Calculated properties

* hexagonal La2O3 [P-3m1], Ni on La's site, net spin 2 μB at charge -1 and 1 μB at charge -2, in a metastable form at charge -2: DFT-r2SCAN (remark: it has rearranged away from the named sites) total mass-weighted distortion ΔQ (-1/-2) 7.99 amu^½ Å, largest shift in atomic position between the relaxed -1 and -2 charge states 0.91 Å
* thermally driven ALD of Co on Co(0001) with cobalt 2,4-pentanedionate, Co(C5H7O2)2, followed by H2O, doses: 10 Pa for 2 s then 100 Pa for 10 s, with 5 s purges, acac: acetylacetonate: a mean-field microkinetic model on r2SCAN+rVV10//rev-vdW-DF2 (worse than guessing on published processes) (remark: this model missed its lab check; the model has no sink for the precursor's carbon, so any that stays limits growth; the precursor may be bound too weakly, as this method favours another spin; saturation is unsure, as dense layers rebuild the surface; no growth of Co, with solid C favoured; that may be false, as this functional puts deposition too far uphill) net Co atom uptake per ALD cycle at 100 °C 0.00 atoms/nm², net Co atom uptake per ALD cycle at 200 °C 0.040 atoms/nm²
* hexagonal GaN, N-P pair (N_i–P_N), charge 0, spin 1/2, about Cs symmetry, nucleus: Ga with 3 N at 1.92 to 1.97 Å and 1 P at 2.18 Å, 2.18 Å from the atom with the most spin: PBEsol on HSE06 geometries (remark: the isotropic part lacks core polarization) gallium-69 contact hyperfine constant -45.3 MHz, axial hyperfine coupling constant b of ⁶⁹Ga (with A∥ = a + 2b) -3.85 MHz
* NaCl-type ZnO with 4.17% Na and 4.17% B substitution on the cation sublattice, fully relaxed, single Zn44Na2B2O48 SQS: DFT (LDA) (remark: the same calculation in r2SCAN+rVV10 missed its lab check) relative energy (wurtzite phase = 0) 210.9 meV per formula unit
* monoclinic HfO2, Ti-Si pair (TiHf–SiHf), charge -1, spin 1/2, about C1 symmetry, nucleus: O with 1 Ti at 2.07 Å and 3 Hf at 2.17 to 2.26 Å, 2.07 Å from the atom with the most spin: DFT-HSE06 isotropic ¹⁷O HFCC 2.48 MHz, ¹⁷O dipolar hyperfine coupling T (A∥ = a_iso + 2T) -1.49 MHz, net unpaired spin inside the atomic Voronoi polyhedron 0.009 electrons, PAW-sphere p spin population of the atom -0.003 electrons
* bare zinc-blende ZnS(110), recoil ejection of S from the surface, primary knock-on atom S, 2.05 Å deeper than the outermost atom, 4 S–Zn bonds to the slab, directed along the normal toward vacuum, 1.22 nm² cell, 0 K: r2SCAN molecular dynamics (remark: not checked against measurements; it probably has to squeeze past another atom) threshold recoil energy 9.94 eV, recoil-threshold to frozen-atom-removal energy ratio 1.35
* amorphous gallium zinc oxide with an atomic Ga:Zn ratio of 1:2, O atom (bonded to 2 Ga and 1 Zn; 2.67 Å from the defect) at interstitial H (charge -1; as a hydroxyl; nearest metals Ga at 2.4 Å, Ga at 2.6 Å, Zn at 2.6 Å, Zn at 2.8 Å and Zn at 3.0 Å): DFT-r2SCAN (remark: such values missed their lab check; a learned potential made the glass; metals trap two of the electrons, and in HSE06 such forms are almost never as stable as charge +1; the sign means little, as η is near 1) electric quadrupole coupling constant C_Q of the O-17 nucleus 4.94 MHz, asymmetry ηQ of the quadrupole coupling tensor 0.99
* AuSn [P6_3/mmc, no. 194], isostructural with NiAs: RPBE lattice parameter a 4.461 Å, lattice parameter c 5.725 Å [measured: a = 4.323, c = 5.517 Å (δ)]
* decomposition of surface-bound MoI4 to surface-bound MoI3 and I on Mo(110) with 10.7 coadsorbed H atoms per nm², A = 1.12 nm²: optB88-vdW//rev-vdW-DF2 (remark: the same calculation in rev-vdW-DF2 missed its lab check on clean surfaces' barriers; it may split as it lands; the barrier may be too high, as the path starts above the reactants' lowest state) energy barrier for the surface reaction from the adsorbed initial state 0.80 eV
* tetragonal rutile SnO2, substitutional As impurity at the O site (AsO), +3 charge state, As relaxes to an interstitial-like position next to the vacated site: DFT-r2SCAN As–O distance for the 2 nearest O atoms among the neighbors of As and of its initial site 1.84 Å, k_stretch(As–O) for the 2 nearest O neighbouring As or its starting site 13.1 eV/Å², d(As–Sn) for the nearest Sn atom among the neighbours of As and of its original site 2.47 Å, stretching constant k(As–Sn) for the nearest Sn among atoms neighboring As or its starting site 14.5 eV/Å², d(As–O) for the 3rd closest O neighboring As or its starting site 2.57 Å, k_stretch(As–O) for the 3rd closest O to As among those adjacent to it or to its initial site -0.9 eV/Å²
* amorphous gallium zinc oxide with an atomic Ga:Zn ratio of 1:5, O atom (bonded to 1 Ga and 2 Zn; 3.74 Å from the defect) at interstitial H (charge -1; as a hydroxyl; nearest metals Ga at 2.4 Å, Zn at 2.4 Å, Zn at 2.8 Å, Zn at 3.0 Å and Zn at 3.1 Å): DFT-r2SCAN (remark: such values missed their lab check; a learned potential made the glass; metals trap two of the electrons, and in HSE06 such forms are almost never as stable as charge +1; includes a lasting rearrangement of the glass) electric quadrupole coupling constant C_Q of the O-17 nucleus 5.45 MHz, asymmetry ηQ of the quadrupole coupling tensor 0.63
* alpha-Al2O3 [R-3c, no. 167], La-Hf pair (LaAl–HfAl), charge 0, spin 1/2, about C3 symmetry, nucleus: O with 3 Al at 1.84 to 1.98 Å and 1 Hf at 2.06 Å, 2.06 Å from the atom with the most spin, mean of 3 alike: r2SCAN on HSE06 geometries (remark: in a test radical the isotropic part was over 25% off the all-electron value) isotropic ¹⁷O HFCC -1.64 MHz, ¹⁷O dipolar hyperfine coupling T (A∥ = a_iso + 2T) -2.48 MHz
* VN [P-6m2, no. 187], fluorine trapped by the nitrogen vacancy, fluorine with 6 V and 8 N in its coordination shell: DFT-r2SCAN (remark: rough, from a coarse k-mesh) Ω_rel 2.5 Å3
* SiH3N(CH3)2 adsorbed on Co/Si-terminated CoSi(100) precovered with 0.6 iPr-dad per nm², 1.56 nm² cell, iPr-dad: 1,4-diisopropyl-1,4-diazabutadiene: rev-vdW-DF2 (remark: it may split as it lands) net atoms-in-molecules (AIM) charge of the adsorbate -0.20 e, Δφ on adsorption -0.30 eV, maximum harmonic vibrational wavenumber of the adsorbate 3039 1/cm
* polar orthorhombic (Pca21) HfO2 with Ca on 3.12% of the cation sites, compensating vacancies on 1.56% of the O sites and uncompensated vacancies on 3.12% of the O sites, stress-free, one quasi-random Hf31CaO61 cell, uniform polarization reversal with the polar and spacer layers swapping roles: DFT-PBEsol (remark: not checked against measurements) polarization reversal barrier 66.4 meV per formula unit, energy offset of the reversed-polarization state from the starting state, without dopant migration 30.0 meV per formula unit, half the switched polarization along c 51.3 μC/cm²
* gas-phase reaction TaCl5(NCMe) → TaCl5 + MeCN, NCMe: acetonitrile: a collision-limit estimate on PBE0-D3(BJ) (remark: not checked against measurements) upper-bound log10 k(p→∞) at 200 °C, with k in s⁻¹ 8.9, upper-bound log10 k(p→∞) at 300 °C, with k in s⁻¹ 10.4, upper-bound log10 k(p→∞) at 400 °C, with k in s⁻¹ 11.4
* the aqueous cleavage of the Si-N bond of Si(NHSiH3)F2-NHSiH3 (a cluster model of silicon nitride) by H2PO4⁻, 3 further explicit waters, etchant at 1 mol/L, associative path: ωB97M-V/SMD//B3LYP-D4 (remark: this method missed its lab check) free energy of the product complex with respect to the isolated reactants at 25 °C -37.2 kJ mol⁻¹
* Ga-site-doped GaP (F-43m) with 3.9×10²⁰ C atoms per cm³ (1.56% of that sublattice), periodically repeated neutral dopants, lattice constants fixed at the undoped r2SCAN values, no SOC: DFT-r2SCAN (remark: not checked against measurements) shift of the valence band maximum on doping, referenced to the host atomic cores -0.012 eV, unfolded spectral weight of the valence band maximum 98 %, C contribution to the valence band maximum 0.2 %, energy shift of the bottom of the conduction band on doping, with the cores of the host atoms lined up -0.047 eV, spectral weight PKm(k) of the conduction band edge state 66 %, projection of the CBM state onto C 4.4 %
* initially clean Cu(111) carrying 9.1 Cl per square nanometre, one impact of a neutral 15 eV Ar atom, incidence: normal, impact parameters: 0.84 Å (Cl, 1.6 Å above origin) and 0.17 Å (Cu, 0.4 Å below origin), slab temperature: 0 K, depth origin: topmost host atom, positive downward: r2SCAN molecular dynamics (remark: the total energy wasn't well conserved; one trajectory, not a mean) change in potential energy ΔU at t = 1.3 fs -0.01 eV, change in potential energy ΔU at t = 8.9 fs 0.06 eV, change in potential energy ΔU at t = 16.6 fs 0.89 eV, change in potential energy ΔU at t = 24.9 fs 4.51 eV, change in potential energy ΔU at t = 31.1 fs 6.40 eV, change in potential energy ΔU at t = 38.7 fs 5.37 eV
* the reaction CpH* → (Cp)* + H* on Ni-terminated δ-Ni2Si(100) (axes b < a < c) precovered with 15.3 Si per nm², 1.05 nm² cell: r2SCAN+rVV10//rev-vdW-DF2 (remark: the same calculation in rev-vdW-DF2 missed its lab check on clean surfaces' barriers) energy barrier for the surface reaction from the adsorbed initial state 1.35 eV, saddle-point energy with respect to the gaseous reactant -0.19 eV, TS energy shift, covered minus clean surface, gas-referenced 1.15 eV
* PtAl2 [Fm-3m, no. 225], fluorite phase, constant 2 GPa hydrostatic tensile prestress, uniaxial tension along [100] with all other stresses relaxed, stress and strain measured from the prestressed state: DFT-r2SCAN (remark: past the first instability in r2SCAN) tensile Cauchy stress σ at a strain of 10% 8.12 GPa, tensile Cauchy stress σ at a strain of 12.5% 9.84 GPa, tensile Cauchy stress σ at a strain of 15% 11.9 GPa, tensile Cauchy stress σ at a strain of 17.5% 13.8 GPa, tensile Cauchy stress σ at a strain of 20% 16.0 GPa, tensile Cauchy stress σ at a strain of 22.5% 18.3 GPa
* intermediate in the aqueous cleavage of the Si-O bond of Si(OH)2-O in the ring Si(OH)2O(SiH2O)3 (a cluster model of SiO2) by HO2⁻ (keeping its O-O bond), 3 further explicit waters, etchant at 1 mol/L, associative path; at this point: adduct: B3LYP-D4/C-PCM Si–O distance to the leaving group 1.689 Å
* diamond-structure Ge (Fd-3m) in which Ti replaces 0.781% of the atoms (N_Ti = 3.4×10²⁰ cm⁻³), periodic dopants in charge state q = 0, undoped lattice parameters from r2SCAN, w/o SOC, CB edge taken as Ec(L): TASK on r2SCAN geometries (remark: not checked against measurements) doping-induced energy shift of the bottom level of the split CB edge manifold 0.017 eV, unfolding weight of the lowest-energy CBM sublevel 72 %, doping-induced shift of the second-lowest level of the split conduction band edge 0.121 eV, spectral weight of the second-lowest level of the split conduction band edge 17 %
* a-In–Ga–Zn–O with cation ratio In:Ga:Zn = 2:3:1, O atom (neighbours Zn at 1.98 Å (which has 5 O), In at 2.14 Å (6 O), In at 2.22 Å (4 O), In at 2.35 Å (6 O); 3.53 Å from the defect) at an O vacancy (charge 0; the missing O was bonded to 1 In, 1 Ga and 1 Zn; nearest metals In at 1.8 Å, Ga at 2.0 Å, Zn at 2.2 Å, In at 3.3 Å and In at 3.5 Å), 1 eV broadening, energies calibrated against the measured ZnO peak: r2SCAN with a full core hole (remark: not checked against measurements; a learned potential made the glass; includes a lasting rearrangement of the glass) O K-edge absorption cross section at the 1st of 2 peaks 1.18 Mb, O K-edge XAS intensity at the top of peak 2 of 2 (as a cross section) 0.67 Mb
* gaseous Co(vtms)(CO)(NO), name: carbonyl(nitrosyl)(vinyltrimethylsilane)cobalt: binary-encounter-Bethe (BEB) theory on G0W0 levels//ωB97X-D3(BJ) (remark: not checked against measurements; G0W0's first level is far from the vertical ionization energy; spin-contaminated) electron-impact ionization rate constant (Maxwellian EEDF, Te = 2 eV) 8.1e-16 m³/s, electron-impact ionization rate constant (Maxwellian EEDF, Te = 3 eV) 5.8e-15 m³/s, electron-impact ionization rate constant (Maxwellian EEDF, Te = 5 eV) 3.6e-14 m³/s, electron-impact ionization rate constant (Maxwellian EEDF, Te = 10 eV) 1.9e-13 m³/s
* wurtzite ZnO [P6_3mc, no. 186], vacancy-Li pair (VO–LiZn), charge 0, spin 1/2, about Cs symmetry, nucleus: O with 4 Zn at 1.94 to 1.99 Å, 1.94 Å from the atom with the most spin, mean of 2 alike, the lower in isotropic coupling's size of 2 such: r2SCAN on HSE06 geometries (remark: this charge is never the stable one) ¹⁷O nuclear quadrupole coupling e²Qq/h -0.90 MHz, net unpaired spin inside the atomic Voronoi polyhedron 0.023 electrons
* oxygen-vacancy–hydrogen complex near the interface of an amorphous Al2O3 film on amorphous InGaZnO4, within non-crystalline Al2O3, 0.4 Å from interface no. 2: DFT-r2SCAN (remark: one site in one model; the passivant doesn't stay bonded at the defect; the defect moves or rebonds away from this site; its depth differs with its charge; this method missed its lab check) harmonic O-H stretch wavenumber, charge state +3 3333 1/cm, anharmonic oxygen-hydrogen stretching wavenumber, charge +3 3022 1/cm, harmonic O–D stretching frequency, charge state +3 2426 1/cm, anharmonic ν(O-D), q = +3 2263 1/cm
* Ni(111) carrying one adatom, reaction Ni* + 4 CO(g) → Ni(CO)4(g) at the added Ni atom (originally bonded to 3 Ni), cell area 1.30 nm²: RPBE//r2SCAN+rVV10 (remark: not checked against measurements) overall reaction energy per atom removed -3.65 eV
* pre-reactive complex of the abstraction IrH(PF3)4 + CH3 → Ir(PF3)4 + CH4 in the gas phase, doublet spin state: ωB97X-D3(BJ) entropy relative to the separated reactants at 298 K and 1 bar -95.7 J/(mol K), total Hirshfeld charge of the reactant 1 fragment 0.00 e, net spin population (α − β) on the first reactant moiety 0.05
* rutile TiO2 codoped with 1 Be_Ti and 2 Sb_Ti per 16 f.u., lowest-energy config. found, stress = 0, SG P1, ideal rutile axes, a ≤ b: PBEsol on r2SCAN+rVV10 geometries (remark: not checked against measurements; the rutile cell is partly reconstructed; the rutile cell can't hold a distortion that may lower it) average titanium Born charge along a 5.68 e, avg. Ti Born effective charge (BEC, bb component) 5.70 e, mean Born effective charge Z*cc of Ti 7.09 e, average antimony Born charge along a 5.78 e, avg. Sb Born effective charge (BEC, bb component) 5.92 e, mean Born effective charge Z*cc of Sb 5.31 e
* Hf_Mg-doped MgZnO2 (Pmc21) at 6.25% site fraction, 1.3×10²¹ Hf/cm³, ordered alloy, neutral dopants in a periodic supercell, undoped r2SCAN lattice parameters, without SOC: TASK on r2SCAN geometries (remark: not checked against measurements) v_doped/v_undoped (band velocity at the Fermi surface, supercell folding corrected) 1, spectral weight of the unfolded band at the Fermi surface 87 %, proportion of the band's wavefunction weight on Hf sites at E = EF 3.2 %, fraction of the band on the replaced host atom prior to doping, at the Fermi surface 0.4 %
* interstitial F at the coincidence interface of NiAl(110) with N-terminated wurtzite AlN(000-1), A = 0.93 nm² per solute, coincidence lattice of 8:11 surface meshes, azimuthal rotation 12.4°, AlN strained by 3.7% and -2.7%: DFT-PBEsol (remark: the same calculation in r2SCAN missed its lab check; an idealized interface, with no sites tried inside the AlN; a lower, rearranged form on a fracture surface isn't counted; the conductor would break within itself first) solute-induced change in the work of separation per solute atom in the Rice-Wang model, solute on the NiAl side after fracture (negative = embrittling) -1.33 eV